Computed values

compound, space group, system, functional, result
TaIrO5, P2/m, -, r2SCAN+rVV10, average volume per atom 11.7 Å3/atom
2H-niobium diselenide, -, -, r2SCAN+rVV10, "theoretical monolayer E_g,dir − E_g 1.15 eV; monolayer ionization potential 5.61 eV; vacuum level difference across the freestanding monolayer 0.00 eV; theoretical band gap shift of the free-standing single layer relative to the bulk 0.09 eV; isolated-layer net areal moment density m/A 9.6 μB per nm²"
Fe4CN3, P-43m, -, DFT (r2SCAN), magnetic moment per atom 0.00 Bohr magnetons per atom
Al2Fe2Si3, P63/mmc, -, DFT (r2SCAN), ΔE_f -0.10 eV atom⁻¹
Nb3F2, C2/m, nonmagnetic calculation, DFT (r2SCAN), average volume per atom 15.1 Å3/atom
Al5NiMg, P2/m, -, DFT (r2SCAN), average volume per atom 16.1 Å3/atom
Mo3C2P, P-6m2, -, DFT (r2SCAN), elastic shear modulus 209 GPa; tensile modulus 511 GPa
ZnPd7Mn13, Imm2, -, DFT (r2SCAN), bulk modulus B 116 GPa
LiAgFeNbO5, Cmc21, -, DFT (r2SCAN), ΔE_f -1.99 eV atom⁻¹
alpha-tin monoxide, -, -, r2SCAN+rVV10, first-step weight loss due to O2 release 11.9 %
CuCoFe2, Fm-3m, "u: 7.0, double counting: fixed, bands: pbesol, kelvin: 600", "PBEsol+DMFT at 600 K with U = 7 eV and a fixed double counting, paramagnetic", paramagnetic DMFT band gap 0.0 eV; maximum single-axis long-lived local moment of the paramagnetic phase from DMFT 2.41 μ_B; highest DMFT-calculated instantaneous local moment along the quantization axis 2.67 μ_B
Tc4CdCu3O12, Im-3, -, r2SCAN+U, ΔE_f -1.43 eV atom⁻¹
AlWNi2, Pm-3m, -, DFT (r2SCAN), theoretical electronic band gap 0.00 eV
RuHfScNi3Ba6O18, R3m, -, r2SCAN+U, decomposition energy (negative if stable) 22 meV atom⁻¹
IrSi2O6, P-1, -, r2SCAN+rVV10, magnetic moment per atom 0.00 Bohr magnetons per atom
ZnGaPS, Pbcn, -, r2SCAN+rVV10, theoretical electronic band gap 2.50 eV
TiZr2NaSe6, P-31m, -, DFT (r2SCAN), ρ_calc 4.48 g cm⁻³; decomposition energy (negative if stable) 0 meV atom⁻¹; cohesive energy (E_coh) 4.75 eV atom⁻¹
Cu3GeSi2O9, Pmma, -, r2SCAN+U, magnetic moment per atom 0.00 Bohr magnetons per atom
Be4As2S, P3m1, -, hybrid DFT (HSE06), theoretical electronic band gap 1.10 eV
MnInO(AsO4), Cc, -, r2SCAN+U+rVV10, magnetic moment per atom 0.00 Bohr magnetons per atom
Cu2SrS2(110), I41/amd, -, DFT (r2SCAN), surface energy γ 0.47 J m⁻²
Mo3VLi2N6, P63/mcm, -, DFT (r2SCAN), bulk modulus B 253 GPa
In2RuO5, Pnma, -, "PET-OMat, harmonic, on a structure that the potential relaxed and DFT didn't", "frequency of the softest zone-centre optic mode with a machine-learning interatomic potential (negative when imaginary) 56 cm⁻¹; MLIP highest zone-center phonon frequency without the non-analytical correction 815 cm⁻¹; lowest vibrational wavenumber among modes that double the unit cell (machine-learned force field, negative when imaginary) 31 cm⁻¹; largest imaginary phonon frequency from a machine-learning potential (given as negative, 0 if none) 0 cm⁻¹; MLIP maximum phonon frequency 835 cm⁻¹; average phonon frequency from a machine-learning interatomic potential 328 cm⁻¹"
ZnCo3, Pm-3m, "double counting: fixed, bands: r2scan, kelvin: 600", "r2SCAN+DMFT at 600 K with a fixed double counting, paramagnetic", paramagnetic DMFT band gap 0.0 eV; maximum single-axis long-lived local moment of the paramagnetic phase from DMFT 0.58 μ_B; highest DMFT-calculated instantaneous local moment along the quantization axis 1.49 μ_B
L12 PdFe3, -, -, "PBEsol+DMFT at 600 K with a fixed double counting, paramagnetic", paramagnetic DMFT band gap 0.0 eV; highest DMFT-calculated instantaneous local moment along the quantization axis 2.66 μ_B; maximum single-axis long-lived local moment of the paramagnetic phase from DMFT 2.32 μ_B
Be3IrRh4Co4, P4/mmm, "double counting: fixed, bands: r2scan, kelvin: 600", "r2SCAN+DMFT at 600 K with a fixed double counting, paramagnetic", paramagnetic DMFT band gap 0.0 eV; maximum single-axis long-lived local moment of the paramagnetic phase from DMFT 1.09 μ_B; highest DMFT-calculated instantaneous local moment along the quantization axis 1.73 μ_B
rhombohedral Al4C3, R-3m, -, DFT (r2SCAN), magnetic moment per atom 0.00 Bohr magnetons per atom
VAgI3, R3c, -, r2SCAN+U+rVV10, magnetic moment per atom 0.60 Bohr magnetons per atom
LuVBi2, P3m1, -, r2SCAN+rVV10, average volume per atom 26.8 Å3/atom
MnLa2BaO6, Immm, -, r2SCAN+U, ΔE_f -3.08 eV atom⁻¹
ZrFeF7, P21/c, -, r2SCAN+U+rVV10, ΔE_f -3.41 eV atom⁻¹
Ba3Zn2O5, Fmm2, -, DFT (r2SCAN), average volume per atom 17.7 Å3/atom